Calculated properties

BaFeN2 (Cmce) | DFT-r2SCAN | volume per atom: 16 Å³/atom
La3CuSiSe7 (P6_3) | DFT-HSE06 | computed bandgap energy: 2.3 eV